crocoite (PbCrO₄), (1 1 0) surface by r2SCAN+rVV10 -> semilocal IP 7.48 eV, electron affinity (semilocal DFT) 5.52 eV